First-principles data

PBEsol run on AcAlGe₂ in P-3m1 finished: e-ph-limited resistivity at 300 K, minimised over current direction = 39.88 micro-ohm cm, ratio of the resistivity along the least conductive direction to that along the most conductive = 5.17, phonon-limited electrical resistivity at 77 K from the Ziman formula = 10.19 micro-ohm cm, phonon-limited TCR at 300 K = 0.35 % per K, Drude scattering time τ at 300 K = 6.5 fs, plasma frequency (PBEsol) = 3.71 eV
PBEsol run on Mg2TiB6 in P6/mmm finished: e-ph-limited resistivity at 300 K, minimised over current direction = 7.89 micro-ohm cm, ratio of the resistivity along the least conductive direction to that along the most conductive = 1.64, phonon-limited electrical resistivity at 77 K from the Ziman formula = 0.17 micro-ohm cm, phonon-limited TCR at 300 K = 0.612 % per K, Drude scattering time τ at 300 K = 21.0 fs, plasma frequency (PBEsol) = 5.07 eV
PBEsol run on CsCl-type LuPd in Pm-3m finished: e-ph-limited resistivity at 300 K, minimised over current direction = 8.10 micro-ohm cm, ratio of the resistivity along the least conductive direction to that along the most conductive = 1.00, phonon-limited electrical resistivity at 77 K from the Ziman formula = 1.76 micro-ohm cm, phonon-limited TCR at 300 K = 0.34 % per K, Drude scattering time τ at 300 K = 12.4 fs, plasma frequency (PBEsol) = 6.98 eV
PBEsol run on LiYSb2 in P4/nmm finished: e-ph-limited resistivity at 300 K, minimised over current direction = 18.66 micro-ohm cm, ratio of the resistivity along the least conductive direction to that along the most conductive = 5.59, 300 K nanowire resistivity for a square cross section 8 nm on a side = 46.6 micro-ohm cm